crystal; space group; method; remark; energy of mixing from In3GaAl4Sb8 and In3GaAl4As8 in the Pm structure [meV/atom]
ordered In0.375Ga0.125Al0.5Sb0.375As0.625; Pm; r2SCAN50; doubtful: it includes the strain energy of another functional's geometry; 25.52
ordered In0.375Ga0.125Al0.5Sb0.125As0.875; Pm; rSCAN; doubtful: it includes the strain energy of another functional's geometry; 24.18